First-principles data

At the vdW-DF2 level, the CH₂F₂ adsorption complex on clean Rh(111) (coverage 1.01 × 10¹⁴ cm⁻², molecular state) (remark: the same calculation in r2SCAN+rVV10 missed its lab check) shows an E_ads (negative for stable adsorption) of -0.23 eV.